First-principles data

Calculations on gallium aluminum arsenide (GaAl5As6) [No. 8] with DFT-PBE yield a lattice parameter along the a axis of 15.05 Å, a b-axis lattice constant of 4.054 Å and a c-axis length of 9.670 Å.
With MACE-MPA-0 (machine-learned potential), we obtain for the (100) surface of HfTiO4 [C2/m] (5.0 Å film) an E_surf of 1.1 J/m2.
Calculations on Na3S2O [P3] with DFT-PBEsol (remark: doubtful: the cell is unstable against strain in DFT) yield a bulk modulus B0 of 31 GPa.
Calculations on the (111) surface plane of diamond (carbon) (10.3 Å film with H-terminated surfaces) with DFT-PBE yield a centre-to-centre vertical distance between the film's highest and lowest atoms other than hydrogen of 8.721 Å and a d_min (non-H atoms only) of 1.537 Å.